Compound	Space group	System	Method	Remark	Result	measured
CuNi₂Pt₄Co	P4mm	-	PET-OMat-S (machine-learned potential)	-	Hill shear modulus 81.01 GPa; Young's modulus (Voigt–Reuss–Hill average) 213.7 GPa; elastic stiffness constant C11 337.8 GPa; elastic stiffness constant C12 113.9 GPa; elastic stiffness constant C13 156.5 GPa; elastic stiffness constant C33 245.8 GPa	-
CuPd₇	Fmmm	-	PET-OMat-S (machine-learned potential)	-	Hill shear modulus 37.64 GPa; Young's modulus (Voigt–Reuss–Hill average) 104.5 GPa; ν (Hill average) 0.388; longitudinal sound velocity v_l (polycrystalline) 4.269 km/s; polycrystalline transverse sound velocity 1.829 km/s; Debye temperature from elastic constants 250.0 K	-
SnCd₂Pb₂Se₅	C2/m	-	MACE-MPA-0 (machine-learned potential)	-	Hill shear modulus 20.03 GPa; Young's modulus (Voigt–Reuss–Hill average) 52.69 GPa; ν (Hill average) 0.315; longitudinal sound velocity v_l (polycrystalline) 3.231 km/s; polycrystalline transverse sound velocity 1.678 km/s; Debye temperature from elastic constants 186.6 K	-
Mo4Ru5Al	P4/mmm	-	PET-OMat-S (machine-learned potential)	-	Hill shear modulus 103.0 GPa; Young's modulus (Voigt–Reuss–Hill average) 271.9 GPa; elastic stiffness constant C11 401.2 GPa; elastic stiffness constant C12 131.0 GPa; elastic stiffness constant C13 221.4 GPa; elastic stiffness constant C33 321.5 GPa	-
Rb₂GeH₅F	I4mm	lattice parameters set to Rb₂SiH₅F values	DFT (r2SCAN)	-	Hill shear modulus 9.88 GPa; Young's modulus (Voigt–Reuss–Hill average) 25.67 GPa; elastic stiffness constant C11 39.36 GPa; elastic stiffness constant C12 14.56 GPa; elastic stiffness constant C13 14.74 GPa	-
Ti₂WSiC₄	P3m1	-	PET-OMat-S (machine-learned potential)	-	Hill shear modulus 60.64 GPa; Young's modulus (Voigt–Reuss–Hill average) 163.6 GPa; elastic stiffness constant C11 269.7 GPa; elastic stiffness constant C12 116.6 GPa; elastic stiffness constant C13 143.4 GPa; elastic stiffness constant C33 282.3 GPa	-
RhCs₂Cl₄IBr	I4mm	-	MACE-MPA-0 (machine-learned potential)	doubtful: it relaxed to a cell whose proportions differ from the given one's by over 8%	Hill shear modulus 4.48 GPa; Young's modulus (Voigt–Reuss–Hill average) 11.54 GPa; elastic stiffness constant C11 19.84 GPa; elastic stiffness constant C12 5.97 GPa; elastic stiffness constant C13 5.63 GPa; elastic stiffness constant C33 10.81 GPa	-
Fe9Al2Si	P-3m1	-	MACE-MPA-0 (machine-learned potential)	-	Hill shear modulus 47.22 GPa; Young's modulus (Voigt–Reuss–Hill average) 129.9 GPa; elastic stiffness constant C11 303.6 GPa; elastic stiffness constant C12 127.5 GPa; elastic stiffness constant C13 88.31 GPa; elastic stiffness constant C33 344.9 GPa	-
B1 SrO	-	-	DFT (PBEsol)	-	Hill shear modulus 59.48 GPa; Young's modulus (Voigt–Reuss–Hill average) 147.3 GPa; elastic stiffness constant C11 185.6 GPa; elastic stiffness constant C44 53.95 GPa; polycrystalline transverse sound velocity 3.420 km/s	shear modulus = 58.7 GPa, Young's modulus = 143 GPa (cubic, polycrystal, 293 K, isotropic average from single-crystal data), C11 = 160.1 GPa (cubic, single crystal, 300 K), C44 = 59 GPa (rock salt, single crystal), transverse speed of sound = 3.43 km/s (rock salt, single crystal, 300 K, Hill average from single-crystal constants, ultrasonic pulse)
Rh₅Ir₃	P4/mmm	-	SevenNet-l3i5 (machine-learned potential)	-	Hill shear modulus 99.47 GPa; Young's modulus (Voigt–Reuss–Hill average) 267.6 GPa; elastic stiffness constant C11 453.9 GPa; elastic stiffness constant C12 167.1 GPa; elastic stiffness constant C13 245.7 GPa; elastic stiffness constant C33 364.5 GPa	-
Ca3Ag2Sn	P4/mmm	-	HISS	doubtful	Hill shear modulus 20.06 GPa; elastic stiffness constant C11 57.10 GPa; elastic stiffness constant C12 20.86 GPa; elastic stiffness constant C33 54.69 GPa; ν (Hill average) 0.267; longitudinal sound velocity v_l (polycrystalline) 3.683 km/s	-
Ag₂Cu₃Pt₄	Imm2	-	PET-OMat-S (machine-learned potential)	-	Hill shear modulus 49.02 GPa; Young's modulus (Voigt–Reuss–Hill average) 133.7 GPa; ν (Hill average) 0.364; longitudinal sound velocity v_l (polycrystalline) 3.950 km/s; polycrystalline transverse sound velocity 1.826 km/s; Debye temperature from elastic constants 248.9 K	-
Al₂Cd₂O₅	R3m	-	MACE-MPA-0 (machine-learned potential)	-	Hill shear modulus 31.44 GPa; Young's modulus (Voigt–Reuss–Hill average) 87.59 GPa; elastic stiffness constant C11 164.9 GPa; elastic stiffness constant C12 121.3 GPa; elastic stiffness constant C13 92.83 GPa; elastic stiffness constant C33 307.5 GPa	-
Al₃Cu₃Rh	R3m	-	PET-OMat-S (machine-learned potential)	-	Hill shear modulus 46.94 GPa; Young's modulus (Voigt–Reuss–Hill average) 124.7 GPa; elastic stiffness constant C11 179.7 GPa; elastic stiffness constant C12 94.04 GPa; elastic stiffness constant C13 73.57 GPa; elastic stiffness constant C33 251.7 GPa	-
ScPt2Hg	P4/mmm	-	PET-MAD-S 1.6 (machine-learned potential)	-	Hill shear modulus 47.56 GPa; Young's modulus (Voigt–Reuss–Hill average) 129.0 GPa; elastic stiffness constant C11 196.0 GPa; elastic stiffness constant C12 126.9 GPa; elastic stiffness constant C13 118.1 GPa; elastic stiffness constant C33 234.3 GPa	-
InIr₂Ti₂	P4/mbm	-	MACE-MPA-0 (machine-learned potential)	-	Hill shear modulus 63.02 GPa; Young's modulus (Voigt–Reuss–Hill average) 166.8 GPa; elastic stiffness constant C11 230.3 GPa; elastic stiffness constant C12 152.1 GPa; elastic stiffness constant C13 89.76 GPa; elastic stiffness constant C33 290.2 GPa	-